DFT results

| Formula | Space group | Case | Theory | Remark | Result |
|---|---|---|---|---|---|
| gas-phase reaction IrCp(CO)(PMe3) → IrCp(PMe3) + CO | - | - | a collision-limit estimate on CCSD(T)//PBE0-D3(BJ) | not checked against measurements | upper limit of log10 k∞ (k∞ in s⁻¹) at 200 °C -14.7; upper limit of log10 k∞ (k∞ in s⁻¹) at 300 °C -8.9; upper limit of log10 k∞ (k∞ in s⁻¹) at 400 °C -4.8 |
| wurtzite-structure AlN containing 25 at.% magnesium and 12.5 at.% tantalum relative to total cations | - | (0001) film at +3% biaxial strain, one quasi-random Al30Mg12Ta6N48 cell | PBEsol | not checked against measurements | lattice parameter a 3.323 Å; lattice constant c 4.842 Å |
| dissociation of adsorbed CNH₂ into adsorbed CNH and H on the N/Ti-terminated TiN(100) surface | - | - | optB88-vdW//rev-vdW-DF2 | not checked against measurements | reaction energy with each species adsorbed separately 0.18 eV |
| Sn_Se in free-standing monolayer 2H-MoSe₂ | - | - | dielectric-dependent range-separated hybrid r2SCAN | the defect holds the carrier little better than the perfect sheet does; a charge is only barely stable; such values missed their lab check | (-/2-) defect level above the top of the valence band 2.41 eV; (-/2-) defect level below the bottom of the conduction band 0.03 eV; position of the -1/-2 defect transition level relative to E_vac -3.58 eV |
| O⁺ fragment ion production via e⁻ + VO₂F → VOF + O⁺ + 2e⁻ in the gas phase | - | - | B2GP-PLYP-D3(BJ)//ωB97X-D3(BJ) | not checked against measurements | thermodynamic threshold energy at 0 K 19.84 eV |
| fluorinated m-ZrO₂(-111) with 18.0 F/nm² | - | reaction Zr(NH3)2* + 4 F* → Zr vacancy + ZrF4(NH3)2(g) at a top Zr atom (originally bonded to already come out onto the surface, 6.4 Å from its site, and has 6 F), in a rebuilt form of the surface, 1.33 nm² cell | r2SCAN+rVV10 | not checked against measurements; includes a rearrangement of the surface; the surface has many rebuilt forms, and lower ones may exist; the surface is metastable, as it has a lower form | etch product desorption energy 3.51 eV |
| ScNi2Ga | Fm-3m | - | r2SCAN + Boltzmann transport | this method missed its lab check; the phonons aren't converged | electron mean free path λ at 295 K, from the ρλ product and the phonon-limited resistivity 4.02 nm; electronic mean free path at 295 K, weighted by contribution to the current 4.72 nm |
| non-crystalline In–Ga–Zn oxide with [In]:[Ga]:[Zn] = 4:1:1 | - | H atom (neighbours Zn at 1.99 Å (which has 4 O), In at 2.21 Å (4 O); nearest O at 2.35 and 2.38 Å) with the most spin in its sphere at interstitial H (charge 0; as H on metal; nearest metals Zn at 2.0 Å, In at 2.2 Å, Zn at 2.6 Å, In at 2.8 Å and In at 3.1 Å) | HSE06 on r2SCAN geometries | a learned potential made the glass; the structure isn't a minimum in HSE06; this form is never the stable one in HSE06 | one-third of the trace of the ¹H hyperfine tensor 1116 MHz; smallest-magnitude principal value of the ¹H hyperfine tensor 1113 MHz; ¹H HFCC (intermediate-magnitude principal component) 1115 MHz; principal value of A(¹H) with the largest magnitude 1120 MHz |
| c-silicon | - | substitutional vanadium, charge -1, 2 unpaired electrons, no free-carrier scattering, 1e20 defects/cm³ | r2SCAN + T-matrix and Boltzmann transport | this method missed its lab check on dopants that give free carriers; leaves out scattering by the defect's spin or reorientation | average phonon-defect scattering rate at 1 THz 0.19 ns⁻¹; average phonon-defect scattering rate at 1.5 THz 1.1 ns⁻¹; average phonon-defect scattering rate at 2 THz 4.4 ns⁻¹; average phonon-defect scattering rate at 3 THz 200 ns⁻¹; average phonon-defect scattering rate at 4 THz 200 ns⁻¹; average phonon-defect scattering rate at 6 THz 110 ns⁻¹ |
| TiO₂ in the rutile structure | - | (001) film at -3% biaxial strain, space group P42/mnm | LDA | not checked against measurements | ΔE_strain relative to the unstrained structure 70.9 meV per formula unit; average in-plane stress (tensile positive) -13.1 GPa |
| non-crystalline In–Ga–Zn oxide with [In]:[Ga]:[Zn] = 3:1:2 | - | O atom (bonded to 3 In and 1 Zn; 3.47 Å from the defect) at interstitial H (charge -1; as a hydroxyl; nearest metals Zn at 2.5 Å, Ga at 2.6 Å, Zn at 2.6 Å, Zn at 2.6 Å and In at 2.7 Å) | LAK on r2SCAN geometries | such values missed their lab check; a learned potential made the glass; it may ionize in a larger cell; metals trap two of the electrons, and in HSE06 such forms are almost never as stable as charge +1; includes a lasting rearrangement of the glass | ¹⁷O quadrupole coupling constant (C_Q) -2.99 MHz |
| non-crystalline In–Ga–Zn oxide with [In]:[Ga]:[Zn] = 5:1:6 | - | In atom (bonded to 6 O at 2.12 to 2.26 Å), defect-free, quenched sample 4 | HSE06 on r2SCAN geometries | such values missed their lab check, which had only other elements; a learned potential made the glass | ¹¹⁵In quadrupolar coupling constant C_Q -177 MHz |
| platinum silicide (Pt₃Si) | Pnma, #62 | r2SCAN structure, axes c < a < b | r2SCAN+SOC | - | Fermi velocity averaged over the Fermi surface 3.99 ×10⁵ m/s |
| beta′-AuZn | - | r2SCAN structure | r2SCAN+SOC + Boltzmann transport with a constant relaxation time | the same calculation in r2SCAN missed its lab check on Hall coefficients for a constant mean free path; the lattice has imaginary phonons at 295 K in one or more functionals | ordinary Hall effect (OHE) coefficient at 295 K (weak field, negative for electrons) 0.083 ×10⁻¹⁰ m³/C |
| clean amorphous InGaZnO₄ surface | - | C atom (bonded to 3 H and Pt; one of 3 alike) of intact adsorbed Pt(MeCp)Me3, coverage 0.86 per nm² | r2SCAN ΔSCF on r2SCAN+rVV10 geometries | not checked against measurements; one small patch, and a learned potential made the glass | core-level C 1s binding-energy shift (relative to C bonded to 3 H and Pt in gaseous Pt(MeCp)Me3) 0.73 eV; initial-state part of the C 1s shift (relative to C bonded to 3 H and Pt in gaseous Pt(MeCp)Me3) 1.63 eV; final-state (screening) part of the C 1s shift (relative to C bonded to 3 H and Pt in gaseous Pt(MeCp)Me3) -0.90 eV |
| C2/m β-Ga₂O₃ with 8.33% Nb-for-Ga substitution (3.2×10²¹ dopants per cm³) | - | periodic array of neutral dopants, site beside 6 O, at the undoped r2SCAN lattice, site symmetry m, no spin-orbit coupling | TASK on r2SCAN geometries | not checked against measurements; dopant states pin the Fermi level, so the carrier count is an estimate | mean energy of the second-lowest majority-spin Nb d level in the conduction band (above the valence band edge) 5.21 eV; bottom of the second-lowest majority-spin Nb d level in the conduction band (above the valence band edge) 5.12 eV; top of the second-lowest majority-spin Nb d level in the conduction band (above the valence band edge) 5.35 eV; filling of the second-lowest majority-spin Nb d level in the conduction band 0.0 %; share on Nb of the second-lowest majority-spin Nb d level in the conduction band 81 % |
| Mo at the Σ5 (310)[001] symmetric tilt grain boundary in fcc Ir | - | substituting for Ir, 4.28 solute atoms per nm² | r²SCAN | - | shortest Mo–Ir interatomic distance 2.62 Å; Bader-analysis charge state of the molybdenum solute (negative = electrons gained) 1.26 e; GB expansion along the plane normal, referenced to the clean GB 0.01 Å |
| HfI₄ adsorption complex on clean W(110) | - | coverage 0.88 per nm², intact | r2SCAN+rVV10 | partly dissociated, with a bond stretched by over 18% | Bader charge on the adsorbate (net, positive for electron loss) -0.61 e; adsorption-induced work function change -0.99 eV |
| [Al(NH₂OH)(OH)(H₂O)₄]2+ cation in aqueous media | - | octahedral, singlet, ligand bound by 1 O on N, protonated at amine N; ligand, in any protonation state: hydroxylamine | B3LYP-D4/C-PCM with no outer waters | - | highest normal-mode frequency (harmonic) 3857 cm⁻¹ |
| the product complex of the gas-phase ligand exchange Rh(acac)3 + AlH3 → RhH(acac)2 + AlH2(acac) | - | singlet; acac: acetylacetonate | ωB97X-D3(BJ) | - | Al–O distance (bond formed in the reaction) 1.83 Å; MBO of the Al–O bond that forms in the reaction 1.41 |
| monoclinic hafnium oxide | P2₁/c, #14 | N interstitial defect (Nᵢ), net spin 0 μB at charge +1 and 1 μB at charge 0, in a metastable form at charge +1 | r²SCAN | a lower electronic state was found; one vibration describes it poorly; from an extrapolated curve; such barriers missed their lab check, and real ones can be far lower | classical electron trapping barrier from configuration-coordinate potential energy curves, defect charge +1 before capture 0.18 eV |
| fluorine incorporated in place of oxygen in an amorphous In-Ga-O network (In-to-Ga ratio of 3 to 1) | - | at an O site originally bonded to Ga at 1.84 Å, Ga at 1.88 Å, In at 2.18 Å, Fermi level at the conduction band minimum, against ½F2 and ½O2 | HSE06 | a learned potential made the glass; not checked against measurements; one site in one model; in a larger cell the conduction band may take its electrons | energy of formation for charge state -1 1.24 eV |
| an O vacancy holding one H in amorphous In-Ga-Zn oxide (In:Ga:Zn = 2:1:1) | - | charge +1, with H bonded to In at 1.81 Å, In at 1.94 Å, and 2.61 Å from the nearest O | r²SCAN | a learned potential made the glass; this method's wavenumbers just missed their lab check | maximum harmonic vibrational wavenumber of H 1623 cm⁻¹; q_Bader(H) -0.44 e |
| wurtzite-structure AlN containing 4.17 at.% gallium and 4.17 at.% yttrium relative to total cations | - | stress-free, one quasi-random Al44Ga2Y2N48 cell | r2SCAN+rVV10 | this method missed its lab check | squared thickness-mode coupling factor k_t² 7.2 % |
| defect complex of an oxygen vacancy and an added hydrogen atom near the a-SiO₂/a-InGaZnO₄ heterointerface | - | 6.4 Å into the amorphous InGaZnO4 from interface 1 | r²SCAN | one site in one model; not checked against measurements | H binding energy at fixed charge state q = +1 (free-atom reference, positive = bound) 3.34 eV |
| InGaZnO4 (R3m) with Zr on 11.1% of the In sites (1.4×10²¹ cm⁻³) | - | crystal with Ga and Zn in separate layers, periodic array of neutral dopants, at the undoped r2SCAN lattice, no spin-orbit coupling | LAK on r2SCAN geometries | the same calculation in HSE06 missed its lab check | EF − EV 3.316 eV; absorption-edge blueshift 1.349 eV; m*e,opt 0.482 m_e; bare free-carrier plasmon energy 1.97 eV |
| the gas-phase dissociative ionization e⁻ + AlFBr → AlBr⁺ + F + 2 e⁻ | - | - | B2GP-PLYP-D3(BJ)//ωB97X-D3(BJ) | not checked against measurements | thermodynamic threshold energy at 0 K 13.60 eV |
| hexafluoroacetylacetone (enol) adsorbed on bare RuO2(110) | - | coverage 0.85 per nm², reacted: split into C5HO2F6 (on Ru) and H (on O), 1 O-H bond opened | rev-vdW-DF2 | the same calculation in r2SCAN+rVV10 missed its lab check; other products may be lower | E_ads for reactive adsorption from the gas phase (negative if exothermic) -2.61 eV |
| O_i defect in amorphous In-Ga-Zn oxide, cation ratio In:Ga:Zn = 1:2:1 | - | charge -2, as an oxide ion, with O bonded to Ga at 1.90 Å, In at 2.13 Å, In at 2.20 Å, In at 2.24 Å | r²SCAN | a learned potential made the glass | highest local vibrational mode frequency of the defect (harmonic, frozen host) 568 cm⁻¹; net Bader charge of that oxygen atom -1.32 e |
| amorphous ternary oxide containing indium and gallium in a mole ratio of 1 to 2 | - | H atom (neighbours Ga at 2.11 Å (which has 4 O); nearest O at 2.28 and 2.28 Å) with the most spin in its sphere at interstitial H (charge 0; as H on metal; nearest metals Ga at 2.1 Å, Ga at 2.5 Å, In at 2.5 Å, Ga at 2.6 Å and Ga at 3.1 Å) | HSE06 on r2SCAN geometries | a learned potential made the glass; this form is never the stable one in HSE06 | one-third of the trace of the ¹H hyperfine tensor 1248 MHz; smallest-magnitude principal value of the ¹H hyperfine tensor 1242 MHz; ¹H HFCC (intermediate-magnitude principal component) 1250 MHz; principal value of A(¹H) with the largest magnitude 1251 MHz |
| Hf₀.₇₅Zr₀.₂₅O₂ (polar orthorhombic Pca2₁) doped with Sc on 6.25% of the cation sublattice and charge-balanced by vacancies on 1.56% of O sites | - | stress-free, one quasi-random Hf23Zr7Sc2O63 cell | LDA | not checked against measurements | K_VRH 231 GPa; Hill shear modulus, GH 111 GPa |
| gaseous GeMe3(O2CH) | - | name: (formato)trimethylgermane | r2SCAN-D4//ωB97X-D3(BJ) | not checked against measurements | vertical ionization potential 9.66 eV; adiabatic ionisation potential (AIP) 8.90 eV |